With r2SCAN, we obtain for PbZrS3 (space group Pnma, orthorhombic) (temp. 300 K) an ω at 50% κ_ph accumulation (100 nm grains) of 56 cm-1 and an ω at 90% κ_ph accumulation (100 nm grains) of 148 cm-1.